{"compound": "β-Ga2O3", "space_group": "C2/m", "system": "Os on Ga's site, charge +1, spin 1, on the Ga site with 6 O at a mean 2.00 Å, about Cs symmetry, nucleus: Os with 6 O at 1.96 to 2.06 Å, part of the defect and with the most spin", "method": "r2SCAN on HSE06 geometries", "atomic spin population (Voronoi partitioning) [electrons]": 1.442}
{"compound": "gas-phase silylation reaction SnCl2 + SiH2Cl2 → Sn(SiHCl2)Cl + HCl", "method": "ωB97X-D3(BJ)", "molar activation entropy from infinitely separated reactants along the singlet reaction path at 1 bar and 298 K [J/(mol K)]": -156.6, "change in zero-point energy on going from the free reactants to the singlet transition state [kJ/mol]": -7.2}
{"compound": "rutile TiO2", "space_group": "P42/mnm", "system": "Rh on Ti's site, net spin 1 μB at charge 0 and 0 μB at charge -1", "method": "DD-r2SCAN", "remark": "depends on the cell's size", "acceptor level (0/−1) above Ev [eV]": 1.29, "acceptor level (0/−1) below Ec [eV]": 2.18}
{"compound": "Si(100)-(2×1), with one Cl on each dimer atom", "system": "etch step (*Ge)2(*SiCl)SiCl + Cl(g) → (*Ge)(*SiCl)SiCl2 + *Ge• (Cl• breaking the Si-Ge back bond, from the Si side; Ge in place of two of the site's Si neighbours), 1.18 nm² cell", "method": "rev-vdW-DF2//r2SCAN+rVV10", "remark": "not checked against measurements; without the halogen atom's spin-orbit coupling", "binding energy of the reactant on the surface before reaction (negative if bound) [eV]": -0.42}